DFT results

HfSn3O8 (Pmmm) | PBEsol | formation energy per atom -2.24 eV atom⁻¹
PtAl3 (R-3m) | AM05 | mean density of states in a window of roughly ±0.2 eV centred on E$_{F}$ 0.324 states/eV per atom | mean Fermi speed 6.253 10⁵ m/s
B2 CoTi | PBEsol (remark: doubtful: the run may have ended in a false, metastable or unconverged electronic or spin state) | mean density of states in a window of roughly ±0.2 eV centred on E$_{F}$ 1.435 states/eV per atom | mean Fermi speed 3.076 10⁵ m/s | maximum atom-resolved spin moment 0.000 μ_B
CdF$_{2}$ (cadmium fluoride), two-dimensional structure, +3% biaxial strain in its plane | r2SCAN | E$_{vac}$ − E$_{VBM}$ 8.92 eV
LiNbO$_{3}$ (lithium niobate) (Pm$\bar{3}$m) | PET-OMat-S (machine-learned potential) | wavenumber of the lowest-lying optical phonon at the Brillouin zone centre (negative if imaginary) -241.7 cm⁻¹
GaAlNSb (Pmm2) | SevenNet-0 (machine-learned potential) (remark: doubtful: it relaxed to a cell whose proportions differ from the given one's by over 8%; without LO-TO splitting) | highest-frequency Γ mode without LO–TO splitting 621 cm⁻¹
PbGe2SiO8 (P3m1) | SevenNet-0 (machine-learned potential) | volume 23.0 Å3/atom
LiSbTe$_{2}$ (Fd$\bar{3}$m) | SCAN (remark: doubtful: it includes the strain energy of another functional's geometry) | formation energy per atom -0.46 eV atom⁻¹